| Compound | Functional | Remark | Result |
|---|---|---|---|
| Ga2AsP(001) [P-4m2] [zincblende (100)] with a potassium magnesium fluoride (100) [Pm-3m] overlayer | r2SCAN+rVV10 | - | work of separation 0.691 J/m^2; minimum interfacial distance 2.04 Å; interfacial dipole -0.557 eV |
| pentatitanium trisilicide (10-10) [P63/mcm] with a BaPd(010) [Cmcm] overlayer | r2SCAN+rVV10 | - | work of separation 1.67 J/m^2; minimum interfacial distance 2.56 Å; contact potential difference -1.61 eV |
| vanadium(110) [Im-3m] with a pentatitanium trisilicide (10-10) [P63/mcm] overlayer | r2SCAN+rVV10 | - | work of separation 5.16 J/m^2; minimum interfacial distance 2.43 Å; contact potential difference -0.335 eV |
| germanium telluride (11-20) [R3m] with a tantalum carbide (100) [Fm-3m] overlayer | r2SCAN+rVV10 | this method failed a lab check: work of separation | work of separation 0.900 J/m^2 |